Compound & Method & N-H distance in the transition state (breaking bond) [Å] & Magnitude of the transition state's imaginary frequency (rigid slab) [cm-1] & Net Bader charge on the adsorbate in the transition state [e] & Zero-point correction to the forward barrier [eV] \\
\hline
surface reaction MoO(NH3)Cl(ads) → MoO(NH2)Cl(ads) + H(ads) on the Mo/N-terminated (001) plane of β-Mo2N & rev-vdW-DF2 & 1.33 & 1154 & -0.89 & -0.18 \\